DFT results

Task: estimate the HSE06 hybrid DFT result for the B–Zn complex (B_Si–Zn_Si) in silicon (charge 0, spin 1/2, about Cs symmetry, nucleus: Si with 4 Si at 2.35 to 2.36 Å, 3.79 Å from the atom with the most spin, mean of 2 alike) (remark: the ground state is unsure; probably depends on the cell's size; the isotropic part lacks core polarization).
Answer: principal ²⁹Si hyperfine value (smallest in size) -2.43 MHz, principal ²⁹Si hyperfine value (middle in size) -2.51 MHz and principal ²⁹Si hyperfine value (largest in size) -10.6 MHz

Q: What does HSE06 hybrid DFT give for P on Si's site next to P on Si's site in alpha-quartz SiO2 (P3221) (charge +1, spin 1/2, about C1 symmetry, nucleus: Si with 4 O at 1.60 to 1.64 Å, 3.01 Å from the atom with the most spin) (remark: this charge is never the stable one; the isotropic part lacks core polarization)?
A: The principal ²⁹Si hyperfine value (smallest in size) is 0.98 MHz, the principal ²⁹Si hyperfine value (middle in size) is 3.15 MHz and the principal ²⁹Si hyperfine value (largest in size) is 3.77 MHz.

Task: estimate the HSE06 hybrid DFT result for substitutional Ti on the Si site (Ti_Si) in beta-silicon nitride (charge -2, spin 1, about Cs symmetry, nucleus: Si with 4 N at 1.67 to 1.76 Å, 3.32 Å from the atom with the most spin, mean of 2 alike) (remark: the isotropic part lacks core polarization).
Answer: principal ²⁹Si hyperfine value (smallest in size) -14.0 MHz, principal ²⁹Si hyperfine value (middle in size) -14.2 MHz and principal ²⁹Si hyperfine value (largest in size) -15.8 MHz

Task: estimate the HSE06 hybrid DFT result for a vacancy of Si next to interstitial O in 4H-SiC (P63mc) (4H polytype, charge +1, spin 1/2, on the hexagonal site of Si, about Cs symmetry, nucleus: Si with 4 C at 1.87 to 1.98 Å, 3.15 Å from the atom with the most spin) (remark: a lower, rearranged state exists; the isotropic part lacks core polarization).
Answer: principal ²⁹Si hyperfine value (smallest in size) 1.74 MHz, principal ²⁹Si hyperfine value (middle in size) 3.04 MHz and principal ²⁹Si hyperfine value (largest in size) 3.11 MHz

Task: estimate the HSE06 hybrid DFT result for the vacancy–H complex (V_Si–H_i) in sinoite (disilicon dinitride oxide) (charge -2, spin 1/2, about C1 symmetry, nucleus: Si with 1 O at 1.62 Å and 3 N at 1.69 to 1.75 Å, 1.69 Å from the atom with the most spin) (remark: the isotropic part lacks core polarization).
Answer: principal ²⁹Si hyperfine value (smallest in size) 31.5 MHz, principal ²⁹Si hyperfine value (middle in size) 36.8 MHz and principal ²⁹Si hyperfine value (largest in size) 37.9 MHz

Q: What does HSE06 hybrid DFT give for the P–vacancy complex (P_Ge–V_Si) in zinc-blende SiGe (an ordered alloy, charge -2, spin 1/2, about Cs symmetry, nucleus: Si with 4 Ge at 2.41 to 2.47 Å, 2.47 Å from the atom with the most spin, mean of 2 alike) (remark: the isotropic part lacks core polarization)?
A: The principal ²⁹Si hyperfine value (smallest in size) is -51.8 MHz, the principal ²⁹Si hyperfine value (middle in size) is -54.0 MHz and the principal ²⁹Si hyperfine value (largest in size) is -75.1 MHz.